Simulation summary

Task: estimate the r2SCAN+rVV10 result for the reaction Si-C + H2 → Si-H + H-C of one molecule with one Si-C bond in Si40C44H60 model of a-SiC:H at 42 at% H (at one 1.94 Å bond picked for a low transition state, with the attacked Si bonded to 3 C and 1 Si, and the leaving C to 1 H and 3 Si at angles of 105°, 111° and 112° to the bond, at the transition state) (remark: the glass is a bond-switching model; other bonds change too).
Answer: imaginary normal-mode frequency with the remainder of the glass matrix immobilized 1233 cm^-1, distance of the departing carbon atom from the attacked silicon atom 2.31 angstrom, distance between the attacked Si and the attacking H of the molecule 1.69 angstrom, attacking hydrogen–transferred hydrogen separation 0.97 angstrom and C(leaving)–H(transferred) distance 1.55 angstrom

Task: estimate the r2SCAN+rVV10 result for the reaction Si-N + NH3 → Si-NH2 + H-N of one molecule with one Si-N bond in hydrogenated silicon nitride glass (SiN:H, H atomic fraction 20%) represented by Si44N62H26 (at the TS geometry, for one 1.72 Å bond chosen as representative, with 4 N around the Si under attack and 3 Si around the leaving N, at 123° and 147° to the bond) (remark: the glass is a bond-switching model; other bonds change too; the attacked bond doesn't fully break).
Answer: imaginary normal-mode frequency with the remainder of the glass matrix immobilized 679 cm^-1, distance of the departing nitrogen atom from the attacked silicon atom 1.83 angstrom, d(Si–N) between the attacked atom and the N from the molecule 2.42 angstrom, distance between the N of the molecule and the transferred H 1.58 angstrom and N(leaving)–H(transferred) distance 1.07 angstrom